Q: What does DFT-PBEsol give for the (010) surface of SrS3 [Aea2] (8.1 Å film)?
A: The VBM depth below vacuum is 5.03 eV.

Task: estimate the rVV10 result for a sheet of MnTeMoO6 [P21212] (2 layers) (remark: not the ground state).
Answer: VBM depth below vacuum 6.05 eV

Task: estimate the DFT-PBEsol result for GaAuS<sub>2</sub> (0 1 0) [Cc, No. 9] (d<sub>slab</sub> = 4.2 Å).
Answer: VBM depth below vacuum 5.40 eV

Task: estimate the DFT-HSE06 result for ZnSrO<sub>2</sub> (0 1 0) [Pna2<sub>1</sub>, No. 33] (d<sub>slab</sub> = 10.8 Å).
Answer: VBM depth below vacuum 4.92 eV

Task: estimate the DFT-PBEsol result for HgCaO<sub>2</sub> (11-20) [P6<sub>3</sub>/mmc, No. 194] (d<sub>slab</sub> = 8.9 Å).
Answer: VBM depth below vacuum 4.67 eV

Q: What does DFT-r2SCAN give for SnGaBa<sub>2</sub>As (1 0 0) [P2<sub>1</sub>/m, No. 11] (d<sub>slab</sub> = 22.6 Å)?
A: The VBM depth below vacuum is 2.88 eV.

Task: estimate the DFT-r2SCAN result for CaRbSb (1 0 0) [P4/nmm, No. 129] (d<sub>slab</sub> = 13.3 Å).
Answer: VBM depth below vacuum 3.59 eV

Task: estimate the rev-vdW-DF2 result for the (100) surface of Cs2MgCl4 [I4/mmm] (10.1 Å film).
Answer: VBM depth below vacuum 5.75 eV